Computed values

| Crystal | Space group | Case | Functional | Remark | Result |
|---|---|---|---|---|---|
| Ba$_{6}$PtSnO$_{2}$ | P4/mmm, #123 | - | SevenNet-0 (machine-learned potential) | - | K$_{0}$ 45 GPa |
| MgCdSTe | R3m, #160 | +1% equibiaxial strain in (11$\bar{2}$0), other strain components zero | revPBE | - | computed energy band gap 0.75 eV |
| ordered Sn$_{0.125}$Si$_{0.875}$ | R3, #146 | - | DFT-LDA | without LO-TO splitting | highest-frequency Γ mode without LO–TO splitting 475 cm^-1 |
| MnCoPd$_{2}$ | Pmmm, #47 | -0.5% uniaxial deformation along [001] | AM05 | - | density of states within about 0.2 eV of the Fermi energy 0.857 states/eV per atom; average Fermi velocity 2.974 10⁵ m/s; spin polarization around the Fermi energy -56.95 %; max. atomic spin moment m$_{s}$ 3.549 Bohr magnetons; E$_{strained}$ − E$_{unstrained}$ 0.284 meV atom⁻¹; axial stress under uniaxial loading (tensile positive) -1.335 GPa |